Calculated properties

Calculations on the band of the torsion of OH bonded to Ru (mixed with the torsion of OH bonded to Si; one mode per cell) at the reacting site after the step O-Ru(C5H5)* + H2O → O-Ru(OH)* + CpH (earlier: RuCp2 binds at O-H and loses Cp as CpH) on (101) surface of α-cristobalite SiO₂ with 4.9 Q³ silanols/nm² (supercell cross-section 1.6 nm²) with PBEsol (remark: such values missed their lab check in r2SCAN+rVV10; the product may have lower forms; less sure, as it couples to atoms that were held) yield a harmonic wavenumber of 445 cm⁻¹.